Computed values

Task: estimate the RPBE//rev-vdW-DF2 result for the reaction Ir(cod)(Cp)* + O* → Ir(cyclo[CCH2CH2CHCHCH2CH2CH])(Cp)* + OH* on Ir(211) precovered with 7.7 O per nm² (1.82 nm² cell, cod: 1,5-cyclooctadiene) (remark: the clean surface was searched harder than the layer; it binds differently on the clean surface; the clean surface's cell may differ in width).
Answer: energy of the transition state less that on the clean surface, both relative to the gas 0.84 eV

Task: estimate the RPBE//rev-vdW-DF2 result for the Rh(111) surface step H₂O(a) → OH(a) + H(a) (1.9 MeCp/nm² preadsorbed) (1.57 nm² cell) (remark: it binds differently on the clean surface; the clean surface's cell may differ in width).
Answer: energy of the transition state less that on the clean surface, both relative to the gas -0.01 eV

Task: estimate the RPBE//rev-vdW-DF2 result for the elementary step HCOOH* → CHOH* + O* on (CH₃)₃CN-covered Mo(321) with 3.0 preadsorbed (CH₃)₃CN per nm² (1.67 nm² cell) (remark: the layer has a lower arrangement that the search missed; counts from the reactant's rearranged layer; the search may have missed a lower arrangement of the layer; the clean surface's cell may differ in width).
Answer: energy of the transition state less that on the clean surface, both relative to the gas 0.94 eV

Task: estimate the optB88-vdW//rev-vdW-DF2 result for HCOOH* → HCOO* + H* on Cp-precovered Ru(0001) (1.9 Cp/nm²) (1.59 nm² cell) (remark: the same calculation in rev-vdW-DF2 missed its lab check on clean surfaces' barriers; the clean surface's cell may differ in width).
Answer: energy of the transition state less that on the clean surface, both relative to the gas -0.13 eV